Simulation summary

Calculations on Ca2SrUO6 [R-3] with PBEsol+U+D4 (remark: doubtful) yield a hole mass (harmonic mean over directions) of 2.200 m_e.
With rSCAN, we obtain for pyrite-type MgTe2 [#205] a hole mass (harmonic mean over directions) of 0.555 m_e.
With MS0, we obtain for YAlCO [R-3m] (-2.4% uniaxial strain along [11-20], other dimensions held) a hole mass (harmonic mean over directions) of 0.441 m_e.
With r2SCAN+rVV10, we obtain for C4H16B5NO11 [#1] (biaxially strained by -1.5% in the (001) plane) (remark: doubtful) a hole mass (harmonic mean over directions) of 7.114 m_e.
With PBEsol, we obtain for Cs2Mg2KTlTe4 [#8] (strained +1.5% in shear between [100] and [010]) a hole mass (harmonic mean over directions) of 0.675 m_e, an energy relative to the unstrained cell of 0.342 meV/atom and a shear stress of 0.181 GPa.
With PBEsol, we obtain for Ag5Se2Cl [#12] (biaxially strained by +2.4% in the (001) plane) (remark: doubtful: it relaxed to a cell whose proportions differ from the given one's by over 8%) a hole mass (harmonic mean over directions) of 0.595 m_e, an energy relative to the unstrained cell of 6.168 meV/atom and a mean in-plane stress, positive in tension of 2.066 GPa.
Calculations on C4H5BrClN3 [#2] (biaxially strained by +4.5% in the (001) plane) with rVV10 (remark: doubtful) yield a hole mass (harmonic mean over directions) of 2.368 m_e.
Calculations on PbSe [#160] with PBEsol yield a hole mass (harmonic mean over directions) of 0.701 m_e, an elastic constant C11 of 52.09 GPa, an elastic constant C12 of 54.55 GPa, an elastic constant C13 of 4.10 GPa and an elastic constant C33 of 44.73 GPa. Measurements on PbSe (halite, Fm-3m) find a hole mass of 0.34 m_e.